DFT results

scalar-relativistic LDA gives an isolated pair of neutral Co and Ir atoms (lowest electronic state found, relative to the separate atoms) (remark: not checked against measurements; lacks spin-orbit coupling, which matters here) an interaction energy (1 Å apart) of 135.8 eV, an interaction energy (1.1 Å apart) of 79.08 eV, an interaction energy (1.2 Å apart) of 45.29 eV, an interaction energy (1.3 Å apart) of 24.90 eV, an interaction energy (1.4 Å apart) of 12.55 eV and an interaction energy (1.5 Å apart) of 5.005 eV.
transition-state theory on rev-vdW-DF2//r²SCAN+rVV10 predicts that the reaction MoO2Cl2 → MoOCl2* + O* at a full inhibitor layer of butanoic acid (bound by nPrCOOH → C4H7O* + O* + ½ H2; 3.9 per nm²) on bare Mo(110) surface (lateral cell area 1.54 nm², under 10 Pa of gas) (remark: not checked against measurements; a lower path may exist; from a constrained structure, not a true saddle; the inhibitors move aside, over an unknown barrier; the rate leaves out the wait in a deeper state, so may be far too fast; the top may be a constrained point on the way into the layer; with estimated vibrations) has a Arrhenius activation energy of the reaction from the adsorbed state (400 °C) of 0.81 eV, a log10 of the rate constant of the reaction from the adsorbed state in s⁻¹ (400 °C) of 7.8, a log10 of the reverse rate constant in s⁻¹ (400 °C) of 0.2 and a log10 of the reaction probability per collision (400 °C) of -4.9.
PBE0-D3(BJ) gives the gas-phase reaction MoOCl3 + SiH4 → Mo(O)HCl2 + SiH3Cl (remark: not checked against measurements) a reaction enthalpy at 298 K of 7.9 kJ/mol and a reaction entropy at 298 K and 1 bar of 14 J/(mol K).
one-shot HSE06 on r²SCAN+rVV10 orbitals and geometries gives a slab model of the orthorhombic Pca21 Hf0.5Zr0.5O2 (111) surface (free-standing, 2 cation layers) (P along c, Hf and Zr ordered on alternate planes, F⁻ adsorption on the positive side and F-for-O substitution on the negative side, 1 of each per 45 Å²) (remark: not checked against measurements; the k-mesh can miss a band edge) an ionisation energy (polarization's positive face) of 8.32 eV, an ionisation energy (polarization's negative face) of 7.78 eV, an electron affinity (polarization's positive face) of 2.86 eV, an electron affinity (polarization's negative face) of 2.32 eV and a calculated band gap (counting any surface states) of 5.46 eV.
PBEsol ΔSCF on HSE06 geometries gives an In atom (bonded to 6 O at 2.09 to 2.48 Å; 3.6 Å into the amorphous InGaZn4O7 from the interface) in a stack of a-Al2O3/a-InGaZn4O7 stack (remark: atoms' shifts narrowly missed their lab check; one small model of the interface) a core-level In 3d binding-energy shift (relative to the mean line inside the amorphous InGaZn4O7) of 0.04 eV, an initial-state part of the In 3d shift (relative to the mean line inside the amorphous InGaZn4O7) of 0.01 eV and a final-state (screening) part of the In 3d shift (relative to the mean line inside the amorphous InGaZn4O7) of 0.03 eV.
RPBE predicts that the Al vacancy on Al/Au-terminated fluorite AuAl2(110) (ideal truncation of the bulk crystal) (remark: the same calculation in r2SCAN missed its lab check on pure metals' adatoms; this ideal face wouldn't be stable in equilibrium) has a migration barrier (along [-110]) of 0.37 eV, an activation energy of diffusion, formation plus migration (along [-110], stoichiometric crystal at 300 °C) of 0.74 eV, a migration barrier (across [-110]) of 0.37 eV and an activation energy of diffusion, formation plus migration (across [-110], stoichiometric crystal at 300 °C) of 0.74 eV.
ωB97M-V/SMD//B3LYP-D4 predicts that the aqueous cleavage of the Si-O bond of SiF3-OSiH3 (a cluster model of SiO2) by OH⁻ with N(CH3)4⁺ (3 further explicit waters, etchant at 1 mol/L, its parts already together, associative path) (remark: this method missed its lab check) has a Gibbs energy of the fourth transition state relative to the separated reactants (Si-O breaks, 25 °C) of -27.1 kJ/mol and a Gibbs energy of the product complex relative to the separated reactants (25 °C) of -77.8 kJ/mol.
PBEsol predicts that a supported In_5 cluster on Ru(0001) with a quarter-monolayer (2×2) adlayer of hcp-site O (lowest-energy isomer identified, without surface reaction) (remark: the same calculation in r2SCAN+rVV10 missed its lab check) has a binding energy per atom against isolated adatoms (positive if bound) of 0.12 eV, an energy to detach one atom as an isolated adatom of 0.16 eV, a binding energy per atom against free atoms (positive if bound) of 3.22 eV and an energy to split into adsorbed clusters of 3 and 2 atoms of -0.07 eV.
ωB97M-V//ωB97X-D3(BJ) gives gaseous CoI(CO)3 (name: tricarbonyliodocobalt) (remark: a ground state's spin is unsure) a ground-state spin multiplicity of 3.
HSE06 predicts that a W_i center in tetragonal SnO (chemical potentials referenced to the elemental phases) (remark: an unsure finite-size correction; a lower state may be missing; a hybrid suits this metal reservoir poorly; not checked against measurements) has a formation energy with Fermi level in mid gap of 4.35 eV, a most stable charge with Fermi level in mid gap of 1 e, a formation energy with Fermi level at valence band top (charge +1) of 4.18 eV and a formation energy with Fermi level at valence band top (charge 0) of 4.46 eV.
HSE06 on r²SCAN geometries gives a Zn atom (neighbours O at 1.88, 1.88 and 1.94 Å; nearest metal Zn at 2.78 Å; 2.52 Å from the defect) at an O vacancy (charge +2; the missing O was bonded to 4 Zn; nearest metals Zn at 2.1 Å, Zn at 2.5 Å, Zn at 2.6 Å, Zn at 2.7 Å and Zn at 3.7 Å) in a-InZnO (In:Zn = 1:5) (remark: such values missed their lab check; a learned potential made the glass; includes a lasting rearrangement of the glass) a quadrupole coupling C_Q of ⁶⁷Zn of 43.9 MHz and a field-gradient asymmetry η of 0.41.
optB88-vdW//rev-vdW-DF2 gives the reaction AlH(N(CH3)3)* → AlH* + N(CH3)3* on Ir(111) (remark: the same calculation in rev-vdW-DF2 missed its lab check; a bond is so stretched that an adsorbate may be little more than its pieces; the barrier may be far too high, as the path may not begin at the reactant's lowest pose) an activation barrier from the adsorbed reactant of 1.28 eV.
HSE06 predicts that substitutional point defect Se_N in an unsupported h-BN monolayer (remark: depends on the cell's size; not checked against measurements) has a formation energy when neutral (from solid Se and N2 gas) of 5.66 eV.
CCSD(T)//ωB97X-D3(BJ) gives the gas-phase ion-pair formation e⁻ + IrF(NH2) → Ir(NH2)⁺ + F⁻ + e⁻ (remark: not checked against measurements; a ground state's spin is unsure) a thermochemical threshold energy at 0 K of 9.54 eV.
transition-state theory on rev-vdW-DF2//r²SCAN+rVV10 gives the reaction Si(OH)(OtBu)3 → C12H27O4Si* + H* (by C-H scission; Si(OH)(OtBu)3 = tris(tert-butoxy)(hydroxy)silane) on bare W(110) (1.13 nm² cell, gas at 10 Pa) (remark: this method missed its lab check on sticking probabilities; crowded by its periodic images; the adsorbed molecule has a nearly broken bond; with estimated vibrations) a Arrhenius activation energy of the reaction from the adsorbed state (250 °C) of 0.40 eV and a log10 of the rate constant of the reaction from the adsorbed state in s⁻¹ (250 °C) of 8.9.
transition-state theory on ωB97M-V//r²SCAN+rVV10 with a CCSD(T) cluster correction gives the reaction OH* + CF3COOH → O2CCF3* + H2O (surface group's replacement) on amorphous SiO2 with 4.1 OH per nm² (1.45 nm² cell) (remark: not checked against measurements; one patch of a glass that a learned potential made) a log10 of the rate of crossing the barrier in s⁻¹ (from the gas at 1 Torr, per free site, 200 °C) of -4.1, a log10 of the rate of crossing the barrier in s⁻¹ (from the gas at 1 Torr, per free site, 300 °C) of -3.5, a log10 of the rate of crossing the barrier in s⁻¹ (from the gas at 1 Torr, per free site, 400 °C) of -3.1, a log10 of the rate constant of crossing the barrier in s⁻¹ (from the adsorbed state, 100 °C) of -5.2, a log10 of the rate constant of crossing the barrier in s⁻¹ (from the adsorbed state, 200 °C) of -1.7 and a log10 of the rate constant of crossing the barrier in s⁻¹ (from the adsorbed state, 300 °C) of 0.5.
r2SCAN predicts that a Bi_Hf center in monoclinic HfO2 (P21/c) (spin magnetic moments of 1 and 0 μB in charge states 0 and -1, respectively) (remark: one charge is never the lowest (negative U); such values missed their lab check) has a relaxation energy (charge 0, from the geometry of charge -1) of 0.77 eV, a Huang Rhys factor (charge 0, from the geometry of charge -1) of 13, an effective phonon energy (charge 0, along the 0/-1 configuration coordinate) of 49 meV, a relaxation energy (charge -1, from the geometry of charge 0) of 0.85 eV, a Huang Rhys factor (charge -1, from the geometry of charge 0) of 15 and an effective phonon energy (charge -1, along the 0/-1 configuration coordinate) of 50 meV.
r2SCAN gives AlN, layered hexagonal, buckling suppressed by constraint, La dopant on 8.33% of cation sites (Al44La4N48 SQS supercell, one configuration, coherent with wurtzite (0001) at -2% biaxial strain) (remark: not checked against measurements) a lattice constant a of 3.120 Å and a lattice constant c of 5.594 Å.
RPBE//rev-vdW-DF2 gives the bond scission of adsorbed CH2NC that gives CHNC* and H* on rhodium (111) (remark: not checked against measurements) a reaction energy (each species adsorbed separately) of 0.54 eV.
PBEsol predicts that antisite mixing between the sublattices of cubic AlIr (Pm-3m) (long-range order parameter S = 0.91, with 1 fully ordered and 0 fully disordered) (remark: a cell changed shape, which a film might not allow) has a density of states at the Fermi level of 0.26 states/(eV atom) and an energy above the perfect crystal of 0.114 eV/atom.
one-shot HSE06 on r²SCAN+rVV10 orbitals and geometries gives a free-standing (100) film of 6 cation layers cut from antipolar orthorhombic (Pbca) ZrO2 (indexed on a 10.1 × 5.3 × 5.1 Å cell, with 1 × (O replaced by NH) on each face per 27 Å² cell) (remark: not checked against measurements) a surface energy (mean of both faces, relative to the crystal and free NH3 and H2O at 0 K) of 2.47 J/m², an energy relative to the bulk monoclinic (P21/c) phase and free NH3 and H2O at 0 K of 742.5 meV per cation, an energy of the crystal that it was cut from relative to the bulk monoclinic (P21/c) phase of 54.5 meV per cation and an energy change from the bare film (per O replaced by NH, taking up NH3 and giving off H2O, negative if favorable) of 1.196 eV.
PBEsol predicts that Co substituting for Si at the coincidence interface of B20 CoSi(001) with Ru(0001) (1 antisite per 0.96 nm², 5:15 surface-cell coincidence, twist 11.6°, Ru strain 2.5% and -1.4%) (remark: the same calculation in r2SCAN missed its lab check; an idealized interface, with no sites tried inside the Ru; the interface was relaxed in a higher electronic state; the conductor would break within itself first) has a Rice-Wang change in the work of separation per antisite atom (negative if embrittling) (antisite atom on the Ru fracture surface) of 2.20 eV.
r²SCAN-D4//ωB97X-D3(BJ) gives gaseous WOCl4(OH2) (name: aquatetrachlorooxotungsten) (remark: not checked against measurements) a vertical ionization energy of 10.21 eV, an adiabatic ionization energy of 9.80 eV, a vertical electron affinity of 2.85 eV, an adiabatic electron affinity of 3.19 eV and an anion vertical detachment energy of 3.42 eV.
DD-r²SCAN gives a Fe_Mg center in MgO (lowest formation energy configuration for each q) (remark: the supercell may bias an open shell's anisotropy; not checked against measurements) a slope of the formation energy with tensile biaxial strain in the (001) plane (charge -1, Fermi level at the valence band top) of -80 meV/% and a slope of the formation energy with tensile strain under uniaxial stress along [110] (charge -1, Fermi level at the valence band top) of -37 meV/%.
ωB97X-D3(BJ) gives gaseous pyridine⁺ (doublet, cation of: pyridine) a zero-point energy of 2.384 eV.
PBEsol predicts that Sc-doped tetragonal (P42/nmc) HfO2 with Sc on 6.25% of cation sites and compensating vacancies on 1.56% of O sites (film constrained in plane to the (001) net of the polar phase, biaxially strained by -2%, own lowest-energy orientation, alloy modeled by one Hf30Sc2O63 SQS) (remark: not checked against measurements) has a calculated band gap (counting any defect levels) of 4.15 eV.
r²SCAN on r²SCAN+rVV10 geometries predicts that the reaction Si-O + H2O → Si-OH + H-O of one molecule with one Si-O bond in amorphous ZrSiO4 (at one 1.62 Å bond picked for a low product, with the attacked Si bonded to 4 O, and the leaving O to 1 Si and 2 Zr at angles of 90° and 171° to the bond) (remark: the same calculation in r2SCAN+rVV10 missed its lab check on reaction energies; a learned potential made the glass; other bonds change too; the search is unsure in glasses with a metal; the attacked bond doesn't fully break) has a reaction energy (from the free gas and the empty glass, negative if favourable) of -0.69 eV.
LAK + Boltzmann transport with a constant mean free path predicts that hexagonal BaTiS3 (P63/mmc) (r2SCAN structure) (remark: not checked against measurements; its Fermi surface is small, so slight doping could change this greatly; it has a gap, or nearly one, in some functional, so may be no metal) has a transverse orbital magnetoresistance Δρ/ρ (averaged over three axes, with field times mean free path at 100 T nm) of 4.2 %, a transverse orbital magnetoresistance Δρ/ρ (averaged over three axes, with field times mean free path at 1000 T nm) of 230 %, a longitudinal orbital magnetoresistance Δρ/ρ (averaged over three axes, with field times mean free path at 100 T nm) of 0.75 % and a longitudinal orbital magnetoresistance Δρ/ρ (averaged over three axes, with field times mean free path at 1000 T nm) of 3.2 %.
PBEsol predicts that wurtzite Al0.75Sc0.25N with In on 12.5% of the cation sites (stress-free, one quasi-random Al30Sc12In6N48 cell) (remark: the same calculation in r2SCAN+rVV10 missed its lab check) has an optical permittivity perpendicular to c of 5.49 and an optical permittivity along c of 5.78.
PBEsol gives anatase TiO2 with 4 interstitial H and 1 Ti vacancy in 8 formula units (lowest-energy config. found, stress = 0, SG P1, ideal anatase axes, a ≤ b, single domain, const. strain, T = 0 K) (remark: the same calculation in r2SCAN+rVV10 missed its lab check) a mean static permittivity of 38.1, a static permittivity along a of 48.3, a static permittivity along b of 46.5 and a static permittivity along c of 19.6.
r²SCAN + T-matrix and Boltzmann transport predicts that P on Al's site in wurtzite AlN (P63mc) (neutral, 1e20 defects/cm³) (remark: this method missed its lab check) has a mean phonon-defect scattering rate from the mass change alone (2 THz) of 0.0025 ns⁻¹, a mean phonon-defect scattering rate from the mass change alone (3 THz) of 0.014 ns⁻¹, a mean phonon-defect scattering rate from the mass change alone (4 THz) of 0.047 ns⁻¹, a mean phonon-defect scattering rate from the mass change alone (6 THz) of 0.37 ns⁻¹, a mean phonon-defect scattering rate from the mass change alone (8 THz) of 2.5 ns⁻¹ and a mean phonon-defect scattering rate from the mass change alone (12 THz) of 2.9 ns⁻¹.
LAK on r²SCAN geometries gives a Zn atom (bonded to 4 O; 3.42 Å from the defect) at an O vacancy (charge 0; the missing O was bonded to 3 In and 1 Ga; nearest metals In at 1.6 Å, In at 2.2 Å, In at 2.5 Å, Ga at 2.6 Å and Zn at 3.4 Å) in a-InGaZnO4 (low density, 4.75 g/cc) (remark: such values missed their lab check; a learned potential made the glass; the sign means little, as η is near 1) a quadrupole coupling C_Q of ⁶⁷Zn of 15.2 MHz.